Computed values

ScAl2B3N6 (P-6m2), on the lattice of GaAl2B3N6 / r²SCAN+D3(BJ) / computed bandgap energy 0.00 eV
AgLiMn2O4 (Pmm2), on the lattice of NaLiMn2O4 / PBE / computed bandgap energy 0.00 eV
CuPt-ordered InGaP2 (R3m), at 1.5 GPa / PBEsol / computed bandgap energy 0.75 eV [observed: Ga0.5In0.5P (CuPt-ordered, R3m) at ambient pressure: band gap = 1.85 eV (298 K, ordered alloy, smallest gap observed)]
SnO2 (P6222) / r²SCANh / computed bandgap energy 3.52 eV [observed: SnO2 (tetragonal, P42/mnm): band gap = 3.6 eV]